the reaction TiO(CH3CH(CH3)O)* → TiO* + CH3CH(CH3)O* on N/Ti-terminated TiN(100) was studied in rev-vdW-DF2 (remark: this method missed its lab check), where its activation energy from the adsorbed reactant equals 1.85 eV.

the 8-formula-unit CaTiO3 perovskite supercell with 1 Na substituted for Ca and 1 Nb for Ti (one quasi-random cell, stress-free, space group P1, pseudocubic axes a ≤ b ≤ c) was studied in LDA (remark: not checked against measurements), where its cell parameter a equals 3.770 Å, its b-axis length equals 3.780 Å, its unit-cell dimension c equals 3.785 Å and its V/Z equals 53.93 Å3.

Within r2SCAN ΔSCF on r2SCAN+rVV10 geometries, a C atom (in C4H13N2Si; bonded to 3 H and N; one of 4 alike) of reacted SiH(NMe2)3 (split into C4H13N2Si (on O) and C2H6N (on Si)) on amorphous SiO2 after drying, with 1.4 free OH/nm² and exposed, strained Si centers (coverage 0.69 per nm²) (remark: not checked against measurements; one small patch, and a learned potential made the glass; the surface is metastable, as it has a lower form; other products may be lower) is found to have a C 1s binding energy shift with respect to C bound to 3 H and one N in gaseous tris(dimethylamino)silane of 0.19 eV.

a single interstitial In atom in a-La2Si2O7 (mean over cells' lowest sites) was studied in HSE06 on r2SCAN geometries (remark: not checked against measurements; a learned potential made the glass), where its (3+/+) defect level above the top of the valence band equals 2.91 eV and its (+/0) defect level above the top of the valence band equals 4.73 eV.

A cobalt interstitial defect in C-type Sc2O3 was studied in HSE06, where its r_min(Co–O), charge state q = +3 equals 1.94 Å, its r_min(Co–O), charge state q = +2 equals 2.08 Å, its r_min(Co–O), charge state q = +1 equals 2.14 Å, its r_min(Co–O), charge state q = -1 equals 1.87 Å and its r_min(Co–O), charge state q = -2 equals 1.86 Å.

N(CH3)2 on Si-terminated Mo3Si(110) with 8.9 C atoms per nm² preadsorbed (1.35 nm² cell) was studied in rev-vdW-DF2 (remark: the surface itself rearranges; may include a further rebuilding of the surface), where its nearest-neighbour N_ads–Si_surf distance equals 1.72 Å, its length of the longest C-H bond within the adsorbed species equals 1.11 Å and its length of the longest C-N bond within the adsorbed species equals 1.46 Å.

An yttrium dopant on a hafnium site complexed with a hydrogen interstitial defect in m-HfO2 (in its lowest form at each charge) was studied in HSEsol (remark: not checked against measurements), where its defect relaxation volume for q = 0 equals 6.6 Å3, its biaxial strain coefficient of the formation energy, (001) plane, tensile strain positive, charge state q = 0 equals -161 meV/% and its strain coefficient of the formation energy for uniaxial stress along [100], tension positive, charge state q = 0 equals -48 meV/%.

the reaction (CH3)2NNH2* → CH3N(CH2)NH2* + H* on Ir(111) precovered with 1.9 hfac per nm² (1.61 nm² cell, hfac: hexafluoroacetylacetonate) was studied in rev-vdW-DF2 (remark: this method missed its lab check on clean surfaces' barriers; the clean surface's cell may differ in width), where its change in apparent activation energy relative to the clean surface, both measured from the gas phase equals -0.28 eV.

Within r2SCAN with HSE06 band edges, a fluorine dopant on a selenium site in ordered Mg0.125Zn0.875Se (#216) (an ordered alloy, on the 16e site with 3 Zn + 1 Mg neighbours at a mean 2.47 Å, with the pure elements as reservoirs) (remark: not checked against measurements) is found to have an E_form (E_F at midgap) of -1.82 eV and a most stable charge state with the Fermi level at midgap of 1 e.

The band of the rock of CH3 bonded to N (mixed with the antisymmetric N-C stretch of CH3 bonded to N; the 4th highest in wavenumber of 4 such; one mode per cell) at the reacting site after the step SiMe3(NMe2) → SiMe3* + NMe2* on bare buckled-dimer Ge(100)-p(2×2) surface (1.3 nm² cell) was studied in rev-vdW-DF2 (remark: not checked against measurements; the product may have lower forms), where its IR band intensity per simulation cell (electric field along the surface normal) equals 0.3 km/mol.

the reaction Ti(CH3CH(CH3)O)4* → Ti(CH3CH(CH3)O)3(CH3C(CH3)O)* + H* on Si/Ti-terminated Ti5Si3(0001) was studied in r2SCAN+rVV10//rev-vdW-DF2 (remark: this method puts whole depositions too far uphill; run without spin, with rev-vdW-DF2's change with spin added; the program warned about an electronic state), where its reaction energy for separately adsorbed reactants and products equals -0.54 eV.

An O atom (bonded to H and C, and to Al of the surface; donating an H bond to O) of intact adsorbed MeOH on pristine (1-102) facet of α-phase Al2O3 (coverage 0.82 per nm²) was studied in PBEsol ΔSCF on r2SCAN+rVV10 geometries, where its O 1s binding energy (referenced to the vacuum level of the adsorbate-free surface, calibrated to one measured line) equals 538.71 eV and its O 1s CLS relative to the substrate component equals 2.58 eV.

A free-standing (112) slab, 1.09 nm thick, of niobium phosphide NbP (#109) (10 atomic layers, unlike faces with the top one Nb-terminated, with 3.4 F atoms/nm² adsorbed in an ordered layer on the top face) was studied in PBEsol + non-self-consistent spin-orbit coupling on rescaled r2SCAN geometries (remark: functionals differ widely on its moments), where its Fermi-level DOS normalized per conductor atom equals 0.477 states/(eV atom).

An aluminum dopant on a boron site in hexagonal BN (net spin 0 μB at charge 0 and 1 μB at charge -1) was studied in HISS (remark: one charge is never the lowest (negative U); one vibration describes it poorly; from an extrapolated curve; such barriers missed their lab check, and real ones can be far lower), where its classical activation energy for electron capture at charge 0, from the CC diagram equals 0.27 eV, its non-radiative electron-capture barrier by Marcus theory, starting from charge state 0 equals 0.24 eV and its Marcus barrier for hole capture in charge state -1 equals 2.47 eV.

InMe3 adsorbed on bare Ru(10-10) (coverage 1.09 per nm², reacted: split into InCH3 (on Ru) and 2 × CH3 (on Ru), 2 In-C bonds opened) was studied in vdW-DF2, where its shortest interfacial C-Ru bond, adsorbate C to substrate Ru equals 2.18 Å.

Ta migration by the vacancy mechanism in ZrSi2 (Cmcm) (on Zr's site, paired with a vacancy of Zr, axes c < a < b) was studied in r2SCAN, where its Bader charge on Ta at the saddle point equals 0.44 e, its local magnetic moment on Ta in the transition state equals 0 Bohr magnetons, its relaxation volume at the saddle point equals 10.8 Å3, its minimum Ta-Si distance at the transition state equals 2.32 Å and its minimum Ta-Zr distance at the transition state equals 2.95 Å.

The mean spectrum of 8 random O atoms in amorphous gallium zinc oxide with an atomic Ga:Zn ratio of 5:1 (defect-free, quenched sample 8, 1 eV broadening, energy scale calibrated to ZnO's measured peak) was studied in LAK with a full core hole on r2SCAN geometries (remark: not checked against measurements; a learned potential made the glass), where its X-ray absorption cross section at the single peak of the oxygen K edge equals 1.05 Mb.

diffusion of the Ni self-interstitial along the coincidence interface of NiAl(110) with O-terminated α-quartz SiO2(0001) (matched at 15:8 surface cells, rotated by 30°, SiO2 strained by 2.9% and 0.8%) was studied in r2SCAN (remark: this method missed its lab check; an idealized interface; metastable, as the host can rebuild around the defect), where its E_seg relative to the same defect in bulk NiAl (negative = bound) equals -3.82 eV.

Within r2SCAN molecular dynamics, one impact of a neutral 75 eV Ar atom on Mo(110) without adsorbates (incident along the normal, on a line that passes 0.87 Å from Mo at the top and 0.84 Å from Mo 2.1 Å below the top, slab at 0 K) (remark: one trajectory, not a mean) is found to have a max. Ar depth relative to the highest host atom (positive below, negative above) of 0.81 Å, a shortest distance reached between the projectile and any molybdenum atom of 1.36 Å and a max. recoil energy (target Mo atoms) of 23.69 eV.

one Ne atom on free-standing monolayer 1H-MoS2 with a double S vacancy spanning both faces at minimum separation was studied in r2SCAN+rVV10 (remark: bonds of the sheet break open), where its zero-point vibrational energy (ZPVE) correction at the penetration transition state, referenced to the free gas equals 0.039 eV.

Within PBEsol, Si self-diffusion along the Σ9 (114)[1-10] symmetric tilt grain boundary in diamond-cubic Si (charge 0) (remark: not checked against measurements) is found to have a Q = E_f + E_m along [1-10] (E_f = 0 if no defect must form) of 2.12 eV.

Within rev-vdW-DF2, the band of the O-H stretch of hydrogen-bonded OH bonded to Si (the 2nd highest in wavenumber of 3 such; one mode per cell) at the reacting site after the step O-H* + HfCl4 → O-HfCl3* + HCl on 4H-SiC(0001) surface with each topmost Si atom terminated by one OH group (1.0 nm² cell) (remark: an idealized termination; the product may have lower forms) is found to have a mean bond length ⟨r⟩ of the stretching bonds of 0.987 Å.

Within r2SCAN+rVV10, EtSH adsorbed on zinc-blende ZnS(110), with one H2S for each top Zn, a third of them split into SH and H (coverage 0.82 per nm², intact) (remark: at best metastable, as a reacted form is lower in r2SCAN+rVV10) is found to have a total Bader charge summed over the adsorbate atoms, net of nuclear charge of 0.01 e and a vacuum energy level shift on adsorption of -0.37 eV.

aqueous [Pb(C6H6O7)(H2O)5] (distorted pentagonal pyramidal, singlet, ligand bound by 1 carboxyl O, protonated at alcohol O and carboxyl O; ligand, in any protonation state: citrate) was studied in B3LYP-D4/C-PCM with no outer waters, where its highest normal-mode frequency (harmonic) equals 3818 cm-1.

A technetium dopant on a zirconium site in monoclinic ZrO2 (charge +3, atom: Zr with 7 O at 2.04 to 2.34 Å, 4.0 Å from the defect) was studied in r2SCAN, where its ground-state Bader charge of Zr equals 2.67 e and its Bader charge difference Δq of Zr (defective minus pristine crystal) equals 0.01 e.

the reaction W(CH3)6(g) + 3 CH3OH(g) → W(s) + 3 HCHO(g) + 6 CH4(g) was studied in optB88-vdW//rev-vdW-DF2 (remark: this method missed its lab check, putting depositions too far uphill), where its ΔE_el for the reaction equals -3.66 eV, its reaction free energy ΔG(T = 200 °C, p_i = 1 bar for each gas) equals -7.08 eV, its reaction free energy ΔG(T = 300 °C, p_i = 1 bar for each gas) equals -7.70 eV and its reaction free energy ΔG(T = 400 °C, p_i = 1 bar for each gas) equals -8.32 eV.

Within HISS, oxygen vacancy in amorphous mixed In–Ga oxide, metal ratio In:Ga = 2:1 (180-atom sample no. 7, Fermi level at the conduction band minimum, against ½O2) (remark: a learned potential made the glass; not checked against measurements; corrected for the glass's own relaxation) is found to have an E_f at the most stable site (q = +2) of 1.89 eV.

An O atom (bonded to 1 Al at 1.80 Å, 1 Ga at 1.90 Å and 2 Zn at 2.01 to 2.19 Å; 2.6 Å from the defect's centre; 0.4 Å into the amorphous Al2O3 from the interface) at an O vacancy with added N (charge +2; spin moment 1 μB; 0.6 Å into the amorphous InGaZn4O7 from the interface) in a stack of all-amorphous Al2O3-on-InGaZn4O7 stack was studied in HSE06 (remark: one small model of the interface; includes a wider rearrangement of the stack), where its ground-state intrinsic atomic orbital charge q_IAO of O equals -1.03 e.

Within PBEsol (partly with r2SCAN force constants) + T-matrix, an oxygen interstitial defect in aluminum nitride AlN (charge -2) (remark: not checked against measurements; the defect's scattering is probably a little low; a charged defect's resonance can depend on the cell's size) is found to have a f_res,min from the phonon scattering phase shifts, sharp or broad resonance of 4.3 THz.

Within RPBE on r2SCAN geometries, dissolved Zn in TaN (P-6m2) (rich limits set by the pure elements or spontaneous vacancies, ignoring other compounds) (remark: the same calculation in r2SCAN missed its lab check; may not be converged with the cell's size; this route is in doubt) is found to have a Q (V_N mechanism, equilibrium, Ta-rich, from the most stable site) of 7.55 eV and an equilibrium activation energy for diffusion by the N vacancy mechanism, relative to its most stable site (N-rich limit) of 13.22 eV.

the oxidation by aqueous H2O2 plus HF of the Si-Si back bond of Si(OH)2-Si on an edge of an H-capped Si10 cluster ((100) model) (3 further explicit waters, etchant at 1 mol/L, its parts already together, multistep oxidation) was studied in LC-ωPBE-D3(BJ)/SMD//B3LYP-D4 (remark: this method missed its lab check; in ωB97M-V/SMD it lies below a neighboring minimum, so is no barrier from that side), where its ΔG at 25 °C from the separated reactants to the first transition state (Si–O bond formation with hydrogen transfer) equals 61.0 kJ mol⁻¹.

Within rev-vdW-DF2, an ordered monolayer of the thiol C18H38S (R-SH → RS* + H*, R = octadecyl, H* on a surface anion) on uncoated RuO2(110) substrate (5.1 molecules per nm², 2 per cell) (remark: not checked against measurements; r2SCAN+rVV10's magnetism here may be an artefact; without spin, though the layer may be magnetic) is found to have an average reaction energy per adsorbate (uncoated surface and gas as reference, negative = favourable) of -3.20 eV and a SAM formation energy per area vs the unfunctionalized surface and gas-phase precursor (favorable when negative) of -16.3 eV/nm².